Computed values

SrPbGe₂O₆ (Fm3̄m), -1.5% uniaxial strain along [111] by PBEsol → mean atomic volume 11.1 Å³/atom